With LAK on r2SCAN geometries, we obtain for a Ga atom (bonded to 5 O; 2.69 Å from the defect) at an O vacancy holding two H (charge +2; as one H on metal and a hydroxyl; the missing O was bonded to 3 Ga; nearest metals Ga at 1.8 Å, Ga at 1.8 Å, Ga at 2.6 Å, Ga at 3.1 Å and Ga at 3.5 Å) in glassy Ga2O3 (remark: such values missed their lab check; a learned potential made the glass) a ⁷¹Ga C_Q of 23.9 MHz.

With HSE06 on r2SCAN geometries, we obtain for a Ga atom (bonded to 4 O; 3.51 Å from the defect) at an O vacancy holding two H (charge +2; as one H on metal and a hydroxyl; the missing O was bonded to 1 In, 1 Ga and 2 Zn; nearest metals Ga at 1.9 Å, Zn at 2.1 Å, Zn at 2.5 Å, In at 2.6 Å and Ga at 3.5 Å) in a-InGaZnO4 obtained at a quenching rate of 3 K ps⁻¹ (remark: such values missed their lab check; a learned potential made the glass; includes a lasting rearrangement of the glass) a ⁷¹Ga C_Q of 9.3 MHz.

With r²SCAN, we obtain for a Ga atom (bonded to 5 O; 3.64 Å from the defect) at an O vacancy holding one H (charge -1; as H on metal; the missing O was bonded to 3 Ga; nearest metals Ga at 1.8 Å, Ga at 2.2 Å, Ga at 2.4 Å, Ga at 2.8 Å and Zn at 3.2 Å) in amorphous In-Ga-Zn oxide (In:Ga:Zn = 1:4:1) (remark: such values missed their lab check; a learned potential made the glass; it may ionize in a larger cell; metals trap two of the electrons, and in HSE06 such forms are almost never as stable as charge +1) a ⁷¹Ga C_Q of 7.2 MHz and an EFG tensor asymmetry of 0.70.

Calculations on a Ga atom (bonded to 5 O; to 4 O without the defect; 2.43 Å from the defect) at interstitial H (charge -1; as a hydroxyl; nearest metals Ga at 2.4 Å, In at 2.5 Å, Ga at 3.0 Å, In at 3.3 Å and Ga at 3.3 Å) in a-In–Ga–Zn–O with cation ratio In:Ga:Zn = 1:2:1 with r²SCAN (remark: such values missed their lab check; a learned potential made the glass; metals trap two of the electrons, and in HSE06 such forms are almost never as stable as charge +1; includes a lasting rearrangement of the glass) yield a ⁷¹Ga C_Q of -9.0 MHz and an EFG tensor asymmetry of 0.67.